tetragonal FrLiMgTe2(100) surface (No. 119), slab thickness = 13.9 Å
functional: DFT (PBEsol)
calculated minimum direct band gap: 1.783 eV

tetragonal Ag3Cu(100) surface (No. 129), slab thickness = 8.5 Å
functional: MACE-MPA-0 (machine-learned potential)
surface formation energy: 0.9 J m⁻²

tetragonal TiNb2CN2(110) surface (No. 139), slab thickness = 8.7 Å
functional: DFT (r2SCAN)
workfunction: 3.0 eV

triclinic ZrTaO4 (No. 2), vanadium-for-zirconium substitution, 1 of 6 replaced
functional: PBEsol+DMFT
largest persistent d-electron local moment in the paramagnet: 2.890 μ_B
maximum equal-time d-shell moment: 2.986 μ_B

hexagonal VRu3(10-10) surface (No. 194), slab thickness = 9.3 Å
functional: hybrid DFT (HSE06)
calculated band gap: 0.0 eV

In5AlP2As4 (P1)
functional: DD-RSH-CAM
calculated maximum bandgap in the neighbourhood of the Fermi energy: 0.969 eV
calculated E_gap (HOMO-LUMO): 0.969 eV

tetragonal YSc2In2N5(110) surface (No. 139), slab thickness = 9.3 Å
functional: DFT (r2SCAN)
EA: 3.3 eV

trigonal Li6NCl3(11-20) surface (No. 164), slab thickness = 3.6 Å
functional: DFT-LDA
EA: 2.3 eV

orthorhombic Ni3Ge2 (No. 51)
functional: MACE-MPA-0 (machine-learned potential)
remark: without LO-TO splitting
top zone-centre optical mode: 291 cm-1

Ir5Rh4 (Immm), (001) surface, 5.7 Å film
functional: r2SCAN+D3(BJ)-ATM+SOC
average DOS within approximately ±0.2 eV of the Fermi level: 1.340 states/eV per atom

hexagonal Ti2TaZn6(10-10) surface (No. 191), slab thickness = 6.3 Å
functional: optPBE-vdW
workfunction: 4.9 eV

orthorhombic AgPtCuAl5 (No. 63)
functional: MS-B86bl
remark: doubtful: it includes the strain energy of another functional's geometry
heat of formation: -0.3 eV/atom

tetragonal YFe2SiP (No. 107)
functional: DFT-LDA
average DOS within approximately ±0.4 eV of the Fermi level: 0.642 states/eV per atom

Li3TaO4 (P2/c), Mg substituting for Li (site 3 of 3), 1 in 12
functional: DFT (PBEsol)
remark: doubtful: the moment doesn't fit the electron count, so bands are partly filled on this k-mesh
net spin magnetic moment per cell: 0.890 μ_B
maximum site-projected spin moment: 0.173 μ_B

hexagonal Ni6InSn (No. 187), neutral boron interstitial defect, supercell size: 24 atoms
functional: DFT (PBEsol)
average DOS within approximately ±0.4 eV of the Fermi level: 0.740 states/eV per atom

tetragonal ScTi4Rh5 (No. 123), neutral titanium-on-rhodium antisite (site 2 of 3), supercell size: 40 atoms
functional: DFT (PBEsol)
average DOS within approximately ±0.4 eV of the Fermi level: 0.983 states/eV per atom

tetragonal Mn10FeCoNi8 (No. 87)
functional: PET-OMat-S (machine-learned potential)
heat of formation: 0.0 eV/atom

cubic RuZn6 (No. 225), copper-for-zinc substitution, 1 of 24 replaced
functional: PET-OMat-S (machine-learned potential)
substitutional energy: -0.1 eV

MgTl2SnTe4 (I-42m), Ga substituting for Sn, 1 in 4
functional: hybrid DFT (HSE06)
calculated maximum bandgap in the neighbourhood of the Fermi energy: 0.853 eV
calculated E_gap (HOMO-LUMO): 0.000 eV

MgCd3S2Se2 (R3m), neutral Mg vacancy, 32-atom cell
functional: r2SCAN+D4
remark: doubtful: the moment doesn't fit the electron count, so bands are partly filled on this k-mesh
net spin magnetic moment per cell: 1.556 μ_B
maximum site-projected spin moment: 0.327 μ_B

monoclinic InAl2P3(010) surface (No. 9), slab thickness = 11.9 Å
functional: WC
remark: doubtful: it includes the strain energy of another functional's geometry
surface formation energy: 0.9 J m⁻²

monoclinic TaW2S4Se2 (No. 8), isolated sheet, 1-layer
functional: r2SCAN+D3(BJ)
energy of cleavage: 0.5 J m⁻²

tetragonal NpAu2Si2 (No. 139), neutral gold-on-silicon antisite, relative to the pure elements, supercell of 25 atoms
functional: DFT (PBEsol)
E_form: 0.5 eV

monoclinic Li2MnZrSe4 (No. 10)
functional: DFT (r2SCAN)
remark: not the ground state
average DOS within approximately ±0.4 eV of the Fermi level: 0.101 states/eV per atom
spin polarization ratio near the Fermi energy: 58.57 %
maximum site-projected spin moment: 4.511 μ_B

monoclinic Y6Sb5Se (No. 12), silicon-for-antimony substitution (site 2 of 3), 1 of 15 replaced
functional: DFT (r2SCAN)
unit-cell parameter a: 7.513 Å
length of lattice vector b: 13.00 Å
cell length c: 7.497 Å
average nearest-neighbor distance at the 6-coordinate dopant site: 2.929 Å
relative change in mean atomic volume: -0.674 %

orthorhombic La2PdCu3Sn4 (No. 21), germanium-for-tin substitution (site 2 of 3), 1 of 12 replaced
functional: HISS
average DOS within approximately ±0.4 eV of the Fermi level: 0.338 states/eV per atom

trigonal Hf6BGe2 (No. 157), tungsten-for-hafnium substitution (14-fold site), 1 of 18 replaced
functional: PET-OMat-S (machine-learned potential)
substitutional energy: 0.5 eV

monoclinic Al5NAs4 (No. 8), neutral aluminum vacancy (site 5 of 5), relative to the pure elements, supercell of 50 atoms
functional: PET-OMAD-S (machine-learned potential)
E_form: 2.2 eV

Ag2H2F5 (Immm), (100) surface, 3.5 Å film
functional: DFT-LDA
average DOS within approximately ±0.2 eV of the Fermi level: 0.378 states/eV per atom

monoclinic ordered InAs0.25Sb0.75(010) surface (No. 12), slab thickness = 6.2 Å
functional: r2SCAN+D3(BJ)-ATM
remark: doubtful: it includes the strain energy of another functional's geometry
surface formation energy: 0.7 J m⁻²

Pd2B (Pnnm), (010) surface, 5.1 Å film
functional: DFT (PBEsol)
calculated band gap: 0.0 eV

hexagonal LaScO3(11-20) surface (No. 187), slab thickness = 17.8 Å
functional: DFT-LDA
remark: doubtful: it includes the strain energy of another functional's geometry
surface formation energy: 1.8 J m⁻²